DFT results

Task: estimate the r2SCAN+U shifted to the HSE06 gap result for Ca<sub>2</sub>CoSbO<sub>6</sub> [P2<sub>1</sub>/m].
Answer: refractive index at 589 nm (at 34° from c) 2.08, refractive index at 589 nm (at 34° from a) 2.08 and refractive index at 589 nm (along b) 2.43

Task: estimate the r2SCAN result for Mg<sub>4</sub>AuIn<sub>2</sub> intermetallic [I4/mmm].
Answer: states at Fermi level with spin-orbit coupling 0.32 per eV per atom

Task: estimate the r2SCAN result for monoclinic B$_{4}$Mn$_{4}$Y [P2/c, #13].
Answer: largest spin moment within a sphere 2.16 μB, mean spin splitting in the top 1 eV of filled states 0.050 eV, mean spin splitting in the bottom 1 eV of empty states 0.059 eV and largest spin polarisation of a current 32 %

Q: What does r2SCAN give for the copper scandium telluride Cu<sub>3</sub>ScTe<sub>3</sub> [R-3]?
A: The mean Bader basin volume (Sc) is 12.1 Å³, the mean Bader basin volume (Cu) is 14.9 Å³ and the mean Bader basin volume (Te) is 33.8 Å³.

Task: estimate the r2SCAN result for Ac<sub>6</sub>CmO<sub>12</sub> [R-3].
Answer: volume 18 Å³ per atom

Q: What does HSE06 give for the rubidium potassium copper fluoride Rb<sub>3</sub>KCu<sub>2</sub>F<sub>9</sub> [P-3m1]?
A: The computed least direct gap is 1.00 eV.

Q: What does r2SCAN give for Sr<sub>2</sub>Au<sub>7</sub>Zn intermetallic [P-4m2]?
A: The colour CIELAB (L*) is 79, the colour CIELAB (a*) is 6, the colour CIELAB (b*) is 12 and the colour CIELAB (C*) is 14.

Q: What does r2SCAN give for ScCu5Ga2 [P4/mmm]?
A: The states at the Fermi level per eV per atom of its element (Sc 3d) is 0.64, the states at the Fermi level per eV per atom of its element (Cu 3d) is 0.090, the states at the Fermi level per eV per atom of its element (Ga 4s) is 0.036 and the states at the Fermi level per eV per atom of its element (Ga 4p) is 0.34.

Task: estimate the r2SCAN+U result for KFeGe<sub>2</sub>O<sub>6</sub> [C2/c].
Answer: volume 13 Å³ per atom

Task: estimate the r2SCAN result for Pd<sub>7</sub>Pt intermetallic [Fm-3m].
Answer: shear modulus 55.9 GPa, Young's modulus 153 GPa, Poisson ratio 0.37, density 13 g/cm³, hydrostatic bulk modulus 191 GPa and universal anisotropy index 1.1

Task: estimate the r2SCAN+rVV10 result for the sodium bismuth tin bromide NaBiSn<sub>2</sub>Br<sub>8</sub> [P2/m].
Answer: electron mass (along [101]) 0.22 m_e, electron mass (at 5° from [10−1]) 2.8 m_e and electron mass (along b) 4.0 m_e

Q: What does r2SCAN give for Y<sub>3</sub>Ga<sub>2</sub> intermetallic [P4/mbm]?
A: The electrons per atom (filled shells, Y 4d) is 1.9, the band centre from the Fermi level (filled shells, Y 4d) is -1.25 eV, the electrons per atom (filled shells, Ga 4s) is 1.1, the band centre from the Fermi level (filled shells, Ga 4s) is -6.07 eV, the electrons per atom (filled shells, Ga 4p) is 2.5 and the band centre from the Fermi level (filled shells, Ga 4p) is -1.48 eV.